First-principles data

| crystal | functional | remark | hopping rate per path in the easiest direction at 25 °C [s⁻¹] | hopping rate per path in the easiest direction at 100 °C [s⁻¹] | hopping rate per path in the easiest direction at 250 °C [s⁻¹] | hopping rate per path in the easiest direction at 400 °C [s⁻¹] |
|---|---|---|---|---|---|---|
| single ruthenium adatom on the (110) surface of tungsten with half a monolayer of oxygen ordered (2×1) in threefold hollow sites | transition-state theory on rev-vdW-DF2 with r²SCAN+rVV10's prefactor | the same calculation in r2SCAN+rVV10 missed its lab check on barriers; the adatom is metastable, as it's lower once it enters or rearranges the surface | 9.6e-06 | 0.034 | 380 | 66000 |